Q: What does PBEsol give for the (11-20) surface of MgSc2O (space group R3m) (9.6 Å film)?
A: The surface energy σ is 1.23 J m⁻².

Q: What does PBEsol give for ordered Mg₀.₅Cd₀.₂₅Zn₀.₂₅S(0 1 0) surface (space group Cm) (8.0 Å slab)?
A: The surface energy σ is 0.49 J m⁻².